(101) face of alpha-cristobalite SiO2 with 2.4 O-bound trimethylsilyl groups and 2.4 OH groups per square nanometre, B atom (in BH3; bonded to 3 H, and to C and Si of the surface) of reacted BH3 (turned into CH6B (with CH3 from the slab, on Si)), adsorbed at an areal density of 0.61/nm² | r2SCAN+rVV10 (remark: one of several forms of this termination; other products may be lower) | smallest bonded B–H distance 1.21 Å | longest B–H bond length 1.30 Å | B(adsorbate)-C(surface) bond distance 1.60 Å | B(adsorbate)-Si(surface) bond distance 2.27 Å | height along the surface normal, measured from the adsorbate-free slab's topmost heavy atom -1.2 Å